- As dangling bond (backed by two Ga and one In) with added OH near the interface of Al2O3 on In0.5Ga0.5As(110), In0.5Ga0.5As side, 0.6 Å from interface 1, i.e. the upper (110) face of In0.5Ga0.5As meeting Al2O3: DFT-HSE06 (remark: one site in one model; one charge is only metastable; a lower structure may be missing; the passivant also bonds to other atoms; the passivant doesn't stay bonded at the defect; the defect moves or rebonds away from this site; a nearby site is lower; a lower state of another sort isn't counted; its depth differs with its charge; this method missed its lab check) E(0/-1) − E_V, with E_V of In0.5Ga0.5As -0.21 eV